compound & system & functional & remark & result \\
\hline
single gas-phase pair of neutral Si and Y atoms & lowest electronic state found, head-on collision, by centre-of-mass energy & scalar-relativistic LDA & not checked against measurements & turning-point distance for a collision energy of 1000 eV 0.515 Å; turning-point distance for a collision energy of 3000 eV 0.3399 Å \\
polar o-ZrO$_2$ with 18.8% of the cations replaced by Ti & stress-free, one quasi-random Zr26Ti6O64 cell, single domain, axis 1 the long one and 3 along the polarization as counted from fluorite & r2SCAN+rVV10 & not checked against measurements; functionals disagree widely & substrate-clamped piezoelectric response d33,f along c -11.59 pm/V \\
aqueous-phase Si–H bond scission by H2O with NH$_3$ assistance in the Si model cluster Si(SiH$_3$)$_3$-H & 3 further explicit waters, etchant at 1 mol/L, associative path & ωB97M-V/C-PCM//B3LYP-D4 & this method missed its lab check & ΔG(separated reactants → reactant complex) at 25 °C 35.8 kJ mol⁻¹; Gibbs energy of activation for TS1 measured from the separated reactants (Si-O formation and H transfer, 25 °C) 83.4 kJ mol⁻¹; relative Gibbs energy of the intermediate adduct (25 °C, separated reactants taken as zero) 72.0 kJ mol⁻¹; Gibbs free energy of TS2 (Si–H cleavage and 2 H transfers) relative to the separated reactants at 25 °C 114.7 kJ mol⁻¹; relative free energy of the product complex (PC) at 25 °C, with the sum of the isolated reactants set to zero -14.5 kJ mol⁻¹ \\
amorphous HfO2 with 6.7 OH per nm² & reaction O-H* + Hf(MeCp)2Me(OMe) → O-Hf(MeCp)2Me* + MeOH (Hf(MeCp)2Me(OMe) = methoxo(methyl)bis(methylcyclopentadienyl)hafnium) at a full inhibitor layer of trimethoxy(propyl)silane (bound by Si(nPr)(OMe)3 + H* → SiC5H13O2* + CH4O; 2.5 per nm²), less one molecule per cell,, 1.19 nm² cell & r2SCAN+rVV10 & not checked against measurements; one patch of a glass that a learned potential made; the separated products may be too high & overall energy change of reaction from isolated reactants to isolated products 1.07 eV \\